Simulation summary

PBEsol on HSE06 geometries run on zircon (ZrSiO4), P_Si–N_O, charge -1, spin 1/2, about C1 symmetry, nucleus: Si with 4 O at 1.61 to 1.63 Å, 3.68 Å from the atom with the most spin (remark: this charge is never the stable one) finished: local spin population from Voronoi analysis = 0.004 electrons
HSE06 run on wurtzite GaN [P63mc], Fe on Ga's site next to S on N's site, charge +1, spin 5/2, about C3v symmetry, nucleus: Fe with 3 N at 1.93 Å and 1 S at 2.29 Å, part of the defect and with the most spin finished: local spin population from Voronoi analysis = 4.073 electrons, s-projected spin magnetization within the atom's PAW sphere = 0.029 electrons, p-projected spin magnetization within the atom's PAW sphere = 0.083 electrons, Nd↑ − Nd↓ in the atom's PAW sphere = 3.871 electrons
PBEsol on HSE06 geometries run on monoclinic HfO2 [P21/c, No. 14], Ta_Hf–C_O, charge +2, spin 1/2, on the O site with 3 Hf at a mean 2.08 Å, about C1 symmetry, nucleus: Hf with 7 O at 2.03 to 2.24 Å, 3.11 Å from the atom with the most spin finished: local spin population from Voronoi analysis = 0.012 electrons
r2SCAN on HSE06 geometries run on 4H-SiC [P63mc, No. 186], missing C atom neighboring vanadium replacing Si, 4H polytype, charge +2, spin 1/2, on the hexagonal site of C and the quasi-cubic site of Si, about Cs symmetry, nucleus: Si with 3 C at 1.84 to 1.86 Å, 2.94 Å from the atom with the most spin finished: local spin population from Voronoi analysis = 0.007 electrons
HSE06 run on Si, F_i–S_Si, charge 0, spin 1/2, about Cs symmetry, nucleus: Si with 4 Si at 2.36 to 2.37 Å, 5.88 Å from the atom with the most spin, mean of 3 alike (remark: probably depends on the cell's size; sensitive to the k-mesh) finished: local spin population from Voronoi analysis = 0.006 electrons, s-projected spin magnetization within the atom's PAW sphere = 0.002 electrons, p-projected spin magnetization within the atom's PAW sphere = 0.001 electrons
r2SCAN on HSE06 geometries run on beta-Si3N4, Si_N–Si_N, charge +1, spin 1/2, on the N site with 3 Si at a mean 1.73 Å and the N site with 3 Si at a mean 1.73 Å, about C3 symmetry, nucleus: Si with 4 Si at 2.20 to 2.43 Å, part of the defect and with the most spin (remark: this charge is never the stable one) finished: local spin population from Voronoi analysis = 0.306 electrons
HSE06 run on tetragonal SrTiO3 [I4/mcm], Rh on Ti's site, charge 0, spin 1/2, about C1 symmetry, nucleus: Ti with 6 O at 1.87 to 2.04 Å, 3.95 Å from the atom with the most spin (remark: some of the distortion may be the host's own) finished: local spin population from Voronoi analysis = -0.003 electrons, p-projected spin magnetization within the atom's PAW sphere = -0.001 electrons, Nd↑ − Nd↓ in the atom's PAW sphere = -0.003 electrons
DD-PBE0 on HSE06 geometries run on α-Al2O3, Mg_Al–C_Al, charge +2, spin 1, about C1 symmetry, nucleus: Mg with 6 O at 1.94 to 2.25 Å, part of the defect, 1.97 Å from the atom with the most spin finished: local spin population from Voronoi analysis = -0.002 electrons
HSE06 run on α-quartz SiO2, Ir_i center, charge 0, spin 1/2, about C1 symmetry, nucleus: Ir with 2 O at 1.97 to 2.11 Å and 1 Si at 2.25 Å, part of the defect and with the most spin finished: local spin population from Voronoi analysis = 0.887 electrons, s-projected spin magnetization within the atom's PAW sphere = 0.283 electrons, p-projected spin magnetization within the atom's PAW sphere = 0.003 electrons, Nd↑ − Nd↓ in the atom's PAW sphere = 0.747 electrons
HSE06 run on zircon-type HfSiO4, H_i–F_O, charge +1, spin 1/2, about C1 symmetry, nucleus: Hf with 8 O at 2.11 to 2.27 Å, 4.11 Å from the atom with the most spin (remark: this charge is never the stable one) finished: local spin population from Voronoi analysis = 0.005 electrons, Nd↑ − Nd↓ in the atom's PAW sphere = 0.005 electrons
HSE06 run on rutile SnO2, V_O–Ga_Sn, charge +2, spin 1/2, about Cs symmetry, nucleus: Sn with 6 O at 2.04 to 2.10 Å, 4.85 Å from the atom with the most spin, mean of 2 alike finished: local spin population from Voronoi analysis = 0.000 electrons
PBEsol on HSE06 geometries run on c-In2O3, F_i–Mg_In, charge -1, spin 1/2, on the In site with 6 O at a mean 2.18 Å, about C1 symmetry, nucleus: F with 2 In at 2.13 to 2.16 Å and 1 O at 2.33 Å, part of the defect, 2.33 Å from the atom with the most spin (remark: a lower, rearranged state exists) finished: local spin population from Voronoi analysis = 0.071 electrons
HSE06 run on ordered Hf0.5Zr0.5O2 [Pc, No. 7], H_i–W_Hf, polar orthorhombic phase, Hf and Zr in alternate (001) planes, charge 0, spin 1/2, about C1 symmetry, nucleus: W with 1 H at 1.65 Å and 7 O at 2.05 to 2.22 Å, part of the defect and with the most spin finished: local spin population from Voronoi analysis = 0.795 electrons, s-projected spin magnetization within the atom's PAW sphere = 0.036 electrons, p-projected spin magnetization within the atom's PAW sphere = 0.003 electrons, Nd↑ − Nd↓ in the atom's PAW sphere = 0.775 electrons
DD-PBE0 on HSE06 geometries run on m-ZrO2, Mg_Zr–Cl_O, charge -2, spin 1/2, on the O site with 3 Zr at a mean 2.09 Å, about C1 symmetry, nucleus: Zr with 7 O at 2.04 to 2.30 Å, 5.63 Å from the atom with the most spin finished: local spin population from Voronoi analysis = 0.006 electrons
PBEsol on HSE06 geometries run on zinc-blende GaP [F-43m], Pt on Ga's site, charge +1, spin 1, about Cs symmetry, nucleus: P with 1 Pt at 2.32 Å and 3 Ga at 2.37 to 2.41 Å, 2.32 Å from the atom with the most spin, mean of 2 alike (remark: the ground state is unsure) finished: local spin population from Voronoi analysis = 0.185 electrons
DD-PBE0 on HSE06 geometries run on ZnGaInO4 [P2/m, No. 10], Li_Zn–Al_Zn, Ga and Zn ordered in rows, charge +1, spin 1/2, about C1 symmetry, nucleus: Ga with 5 O at 1.87 to 2.12 Å, 1.92 Å from the atom with the most spin finished: local spin population from Voronoi analysis = -0.011 electrons
PBEsol on HSE06 geometries run on zinc-blende SiGe [F-43m], Hg on Si's site, an ordered alloy, charge +1, spin 3/2, about Td symmetry, nucleus: Ge with 4 Si at 2.40 Å, 6.08 Å from the atom with the most spin, mean of 12 alike (remark: the ground state is unsure; probably depends on the cell's size; sensitive to the k-mesh) finished: local spin population from Voronoi analysis = 0.030 electrons
DD-PBE0 on HSE06 geometries run on AlN, Y_Al–Sc_Al, charge -1, spin 1/2, about C1 symmetry, nucleus: Sc with 4 N at 2.04 to 2.11 Å, part of the defect and with the most spin finished: local spin population from Voronoi analysis = 0.341 electrons
DD-PBE0 on HSE06 geometries run on GaAs, Si_Ga–O_As, charge +1, spin 1/2, about C1 symmetry, nucleus: Ga with 3 As at 2.45 to 2.48 Å, with the most spin (remark: this charge is never the stable one) finished: local spin population from Voronoi analysis = 0.355 electrons
r2SCAN on HSE06 geometries run on hexagonal La2O3, Sc_La center, charge -1, spin 1/2, about Cs symmetry, nucleus: La with 7 O at 2.32 to 2.75 Å, 3.98 Å from the atom with the most spin, mean of 2 alike (remark: the cell is far too small for this state) finished: local spin population from Voronoi analysis = 0.007 electrons